Calculated properties

Calculations on AsH3 adsorbed on a-SiO₂ in the dried state (surface concentration of free OH: 1.4/nm²) with Si sites that are strained and exposed (1.45 nm² supercell) with transition-state theory on HSE06-D3(BJ)//r²SCAN+rVV10 (remark: not checked against measurements; one patch of a glass that a learned potential made; the slab has a lower form) yield an activation energy for molecular desorption from the Arrhenius equation at 250 °C of 0.38 eV, a log10 of the molecular desorption rate constant in s⁻¹ at 150 °C of 10.6, a log10 of the molecular desorption rate constant in s⁻¹ at 250 °C of 11.4, a log10 of the molecular desorption rate constant in s⁻¹ at 350 °C of 12.0 and a log10 of the molecular desorption rate constant in s⁻¹ at 450 °C of 12.4. With transition-state theory on r²SCAN+rVV10, we obtain for tricarbonyl(1,3-cyclohexadiene)ruthenium adsorbed on a full inhibitor layer of butanal (bound by butanal → C4H7O* + ½ H2; 5.6 per nm²) on bare TiN(100) slab (1.78 nm² supercell) (remark: not checked against measurements; its electronic state is in doubt; with estimated vibrations) an activation energy for molecular desorption from the Arrhenius equation at 250 °C of 0.54 eV, a base-10 logarithm of the Arrhenius A factor for non-dissociative desorption in s⁻¹ at 250 °C of 18.1, a log10 of the molecular desorption rate constant in s⁻¹ at 150 °C of 11.7 and a log10 of the molecular desorption rate constant in s⁻¹ at 250 °C of 12.9. Calculations on bis(tert-butylimido)bis(dimethylamido)molybdenum adsorbed on amorphous Al₂O₃ with 7.2 OH/nm² (2.22 nm² supercell) with transition-state theory on optB88-vdW//r²SCAN+rVV10 (remark: not checked against measurements; includes a surface proton's move; one patch of a glass that a learned potential made; the slab has a lower form) yield an activation energy for molecular desorption from the Arrhenius equation at 250 °C of 1.65 eV, a log10 of the molecular desorption rate constant in s⁻¹ at 150 °C of 5.0, a log10 of the molecular desorption rate constant in s⁻¹ at 250 °C of 8.7, a log10 of the molecular desorption rate constant in s⁻¹ at 350 °C of 11.3 and a log10 of the molecular desorption rate constant in s⁻¹ at 450 °C of 13.1. Calculations on MoCl5 adsorbed on a full inhibitor layer of ethanol (bound by EtOH + OH* → C2H5O* + H2O; 5.9 per nm²) on amorphous HfO₂ with 6.7 OH/nm² (1.19 nm² supercell) with transition-state theory on rev-vdW-DF2//r²SCAN+rVV10 (remark: not checked against measurements; one patch of a glass that a learned potential made; with estimated vibrations) yield an activation energy for molecular desorption from the Arrhenius equation at 400 °C of 0.48 eV, a log10 of the molecular desorption rate constant in s⁻¹ at 250 °C of 11.9 and a log10 of the molecular desorption rate constant in s⁻¹ at 400 °C of 13.0. With transition-state theory on optB88-vdW//r²SCAN+rVV10, we obtain for MoCl5 adsorbed on a full inhibitor layer of benzaldehyde (bound by benzaldehyde → C7H5O* + ½ H2; 2.0 per nm²), less one molecule per cell, on pristine W(110) (1.48 nm² supercell) (remark: not checked against measurements; with estimated vibrations) an activation energy for molecular desorption from the Arrhenius equation at 400 °C of 6.00 eV, a log10 of the molecular desorption rate constant in s⁻¹ at 250 °C of -39.1, a log10 of the molecular desorption rate constant in s⁻¹ at 400 °C of -26.2 and a log10 of the molecular desorption rate constant in s⁻¹ at 550 °C of -18.1. Calculations on MoCl5 adsorbed on a full inhibitor layer of acetylacetone (enol) (bound by Hacac + NH2* → C5H7O2* + NH3; 3.4 per nm²), less one molecule per cell, on amorphous Si₃N₄, surface groups: 4.3 NH₂/nm² + 4.3 NH/nm² (1.16 nm² supercell) with transition-state theory on optB88-vdW//r²SCAN+rVV10 (remark: not checked against measurements; one patch of a glass that a learned potential made; the slab has a lower form; with estimated vibrations) yield an activation energy for molecular desorption from the Arrhenius equation at 400 °C of 1.55 eV, a log10 of the molecular desorption rate constant in s⁻¹ at 250 °C of 4.1, a log10 of the molecular desorption rate constant in s⁻¹ at 400 °C of 7.5 and a log10 of the molecular desorption rate constant in s⁻¹ at 550 °C of 9.6. With transition-state theory on rev-vdW-DF2//r²SCAN+rVV10, we obtain for RuO4 adsorbed on a full inhibitor layer of trichloro(propyl)silane (bound by Si(nPr)Cl3 → SiC3H7Cl* + 2 Cl*; 1.3 per nm²), less one molecule per cell, on bare Ru(0001) (1.57 nm² cell) (remark: not checked against measurements; with estimated vibrations) an activation energy for molecular desorption from the Arrhenius equation at 250 °C of 4.17 eV, a log10 of the molecular desorption rate constant in s⁻¹ at 150 °C of -31.9, a log10 of the molecular desorption rate constant in s⁻¹ at 250 °C of -22.4 and a log10 of the molecular desorption rate constant in s⁻¹ at 350 °C of -16.0. With transition-state theory on optB88-vdW//r²SCAN+rVV10, we obtain for MoCl5 adsorbed on a full inhibitor layer of pivalic acid (bound by tBuCOOH → C5H9O* + O* + ½ H2; 2.6 per nm²) on pristine Mo(110) (1.54 nm² supercell) (remark: not checked against measurements; it binds more strongly between the inhibitors; the adsorbed precursor is ionized, so this holds only at about one per cell; with estimated vibrations) an activation energy for molecular desorption from the Arrhenius equation at 400 °C of 0.85 eV, a log10 of the molecular desorption rate constant in s⁻¹ at 250 °C of 8.6, a log10 of the molecular desorption rate constant in s⁻¹ at 400 °C of 10.5 and a log10 of the molecular desorption rate constant in s⁻¹ at 550 °C of 11.6.